{"formula": "La2Rh12Sb7", "sg": "P-3, no. 147", "xc": "r2SCAN", "formation energy [eV/atom]": -0.64}
{"formula": "Zr3Cu4Si6", "sg": "I4/mmm", "xc": "r2SCAN", "formation energy [eV/atom]": -0.54}
{"formula": "Rb2PbSbH", "sg": "P21/m, no. 11", "xc": "r2SCAN+rVV10", "formation energy [eV/atom]": -0.30}
{"formula": "MgSi16O32", "sg": "P2/m, no. 10", "xc": "r2SCAN", "formation energy [eV/atom]": -2.91}
{"formula": "Rb2Ca2UO6", "sg": "C2/m, no. 12", "xc": "r2SCAN", "formation energy [eV/atom]": -2.94}
{"formula": "RuIrZn6", "sg": "Pmm2, no. 25", "xc": "r2SCAN", "formation energy [eV/atom]": -0.20}
{"formula": "Sn2(SO4)3", "sg": "P-1, no. 2", "xc": "r2SCAN", "formation energy [eV/atom]": -1.47}
{"formula": "LaMg3Bi3", "sg": "R-3, no. 148", "xc": "r2SCAN+rVV10", "formation energy [eV/atom]": -0.60}
{"formula": "Ti3RhPt2", "sg": "P4/mmm, no. 123", "xc": "r2SCAN", "formation energy [eV/atom]": -0.91}
{"formula": "ordered Hf0.5Ti0.5NiGe2", "sg": "P4mm, no. 99", "xc": "r2SCAN", "formation energy [eV/atom]": -0.47}
{"formula": "Mg4AgGa", "sg": "C2/m, no. 12", "xc": "r2SCAN", "formation energy [eV/atom]": -0.11}
{"formula": "TlCuThTe3", "sg": "Cmcm", "xc": "r2SCAN+rVV10", "formation energy [eV/atom]": -0.86}